Computed values

formula	symmetry	case	functional	remark	result
Na₂AlH₅	P4/mmm, tetragonal	-	SCAN	doubtful: it includes the strain energy of another functional's geometry	energy of formation -0.22 eV per atom
Sr₂AlNbO₆	I4/m, tetragonal	under uniaxial strain of -1.2% in the [110] direction	r2SCAN	doubtful; without LO-TO splitting	top optical phonon 858 cm⁻¹
NaSrAt3	P63/mmc	at 3 GPa	HSE06	-	theoretical smallest direct gap 2.299 eV
In₄PAs₂Sb	P4̄2m, tetragonal	-	r2SCAN	-	volume 29.4 Å³ per atom
Sc7AlN8	Cmmm	-	PBEsol	-	shear modulus (Hill average) 162.4 GPa; Young's modulus (Hill average) 389.5 GPa; Poisson's ratio (Hill average) 0.199; longitudinal speed of sound in a polycrystal 9.971 km/s; transverse speed of sound in a polycrystal 6.110 km/s; elastic Debye temperature 907.8 K
InGaAlN₃	P3m1, trigonal	under uniaxial strain of -1% in the [0001] direction	r2SCAN	-	lattice constant a 3.270 Å; lattice constant c 8.001 Å; density 5.681 g/cm³; mean distance to the nearest neighbour 1.934 Å; shortest distance from In to its first shell of neighbours 2.081 Å; longest distance from In to its first shell of neighbours 2.173 Å
InScAl₃N₅	R3m, rhombohedral	-	PBEsol	-	lowest optical phonon at the zone centre (negative if imaginary) 67.70 cm⁻¹; mean electronic relative permittivity 5.786; long-wavelength refractive index (mean over directions) 2.405
V₃MoSi₂	Cmmm, orthorhombic	-	r²SCAN+SOC	-	theoretical band gap 0.00 eV